Simulation summary

With r²SCAN+rVV10, we obtain for Sn2Re2SeTe7 in P3m1, No. 156 an atomic volume of 27.8 A^3/atom.